DFT results

Formula; Symmetry; Case; Functional; Result
barium magnesium tetrafluoride (BaMgF4); Cmcm; [010] axis strained by +3%, remaining dimensions unchanged; HSE06; "⟨dNN⟩ 2.090 Å; shortest Ba–neighbor distance in the first coordination shell 2.617 Å; distance from Ba to its farthest first-shell neighbor 3.030 Å"
Hf2PdPtGe2; Pmc21; in the Nb2PdPtGe2 lattice; PBEsol; "⟨dNN⟩ 2.539 Å; average Hf-site bond length (15 nearest neighbors) 3.009 Å"
Cd2Pb3O8; C2/m; in the Cd2Sn3O8 lattice; r²SCAN; "⟨dNN⟩ 2.134 Å; average Pb-site bond length (6 nearest neighbors) 2.150 Å"
Ru5Ni2Ge4; P3m1; in the Co5Ni2Ge4 lattice; r²SCAN; "⟨dNN⟩ 2.376 Å; mean first-shell distance at the Ru site 2.578 Å"
ordered TiS0.5Se1.5; -; two-dimensional (2D) nanosheet; r²SCAN; "⟨dNN⟩ 2.486 Å; distance between the outermost atomic planes 3.087 Å; a 3.523 Å; unit-cell parameter b 6.103 Å; average Ti-site bond length (6 nearest neighbors) 2.523 Å"
ScFe5; P6/mmm; under +1.5% shear between [1-100] and [11-20]; r²SCAN; "⟨dNN⟩ 2.507 Å; shortest Fe–neighbor distance in the first coordination shell 2.439 Å; distance from Fe to its farthest first-shell neighbor 2.482 Å"
SrHOF; P63mc; +1.5% shear strain between [1-100] and [11-20]; HSE06; "⟨dNN⟩ 1.722 Å; shortest Sr–neighbor distance in the first coordination shell 2.465 Å; distance from Sr to its farthest first-shell neighbor 3.170 Å"
GeSi6C; Amm2; [001] axis strained by +1.5%, remaining dimensions unchanged; r²SCAN; "⟨dNN⟩ 2.156 Å; shortest Ge–neighbor distance in the first coordination shell 2.304 Å; distance from Ge to its farthest first-shell neighbor 2.377 Å"
K2BaMnV2O8; P-3m1; under biaxial strain of +2% in the (11-20) plane, other dimensions fixed; r²SCAN; "⟨dNN⟩ 1.964 Å; shortest V–neighbor distance in the first coordination shell 1.685 Å; distance from V to its farthest first-shell neighbor 1.739 Å"
ZrRuOsAl; F-43m; in the ZrRuFeAl lattice; PBEsol; "⟨dNN⟩ 2.650 Å; average Os-site bond length (8 nearest neighbors) 2.650 Å"
Co5Ni3Pt2; Amm2; under +4.5% shear between [010] and [001]; r²SCAN; "⟨dNN⟩ 2.459 Å; shortest Ni–neighbor distance in the first coordination shell 2.358 Å; distance from Ni to its farthest first-shell neighbor 2.740 Å"
Pd3Sn; P63/mmc; in the Ag3Sn lattice; r²SCAN; "⟨dNN⟩ 2.953 Å; average Pd-site bond length (12 nearest neighbors) 2.990 Å"